Simulation summary

- interstitial C at the Σ3 (111)[1-10] symmetric tilt grain boundary in fluorite NiSi2, ground-state solute position, one solute per 0.88 nm² of boundary: r²SCAN shortest C-Si distance from the solute 1.93 Å, shortest C-Ni distance from the solute 1.98 Å, Bader charge of the C solute -1.76 e, Hirshfeld magnetic moment of the C solute 0.34 μB, Voronoi volume of the C solute 13.7 Å³